Compound & Space group & Functional & Result \\
\hline
orthorhombic Hf₂PdZnGe₂ & Pmc2₁ & r2SCAN meta-GGA & average Hf Bader charge 1.48 e; average Pd Bader charge -0.86 e; average Zn Bader charge 0.01 e; average Ge Bader charge -1.06 e \\
Hf2FePtBi2 & I-42d & r2SCAN meta-GGA & average Hf Bader charge 1.57 e; average Fe Bader charge -0.87 e; average Pt Bader charge -1.68 e; average Bi Bader charge -0.29 e \\